{"formula": "4H-SiC", "case": "Si-site Al paired with Si-site Al (Al_Si–Al_Si), 4H polytype, charge 0, spin 1, on the quasi-cubic site of Si and the quasi-cubic site of Si, about Cs symmetry, nucleus: Si with 4 C at 1.86 to 1.89 Å, 3.57 Å from the atom with the most spin, mean of 2 alike", "xc": "DFT-HSE06", "remark": "the ground state is unsure; probably depends on the cell's size; the isotropic part lacks core polarization", "Si-29 contact hyperfine constant [MHz]": 8.51, "A_dip(²⁹Si) (A∥ = A_iso + 2A_dip) [MHz]": -0.34}